Simulation summary

trigonal Ti₂MoWSe₂S₂ in P3m1, trigonal (1 + 1 superlattice) was studied in DFT (PBE), where its calculated band gap equals 0.00 eV.

A sheet of Ga2SeS (two layers, parallel, S over Ga) was studied in HSE06@PBE, where its calculated band gap equals 2.47 eV.

Within HSEsol, a sheet of GaTe (two layers, turned 180°, Te over Ga) is found to have a calculated band gap of 1.36 eV.

Within DFT (PBEsol), trigonal CoPtNi in P3m1, trigonal is found to have a calculated band gap of 0.00 eV.